Compound; Symmetry; Functional; Remark; Energy of mixing from SiO2 and TiO2 in the P3221 structure [meV/atom]
monoclinic TiSi₂O₆; C2; rigid-ion Morse (force field); -; 15.05
Ti2SiO6; C2; rSCAN; doubtful: it includes the strain energy of another functional's geometry; 8.017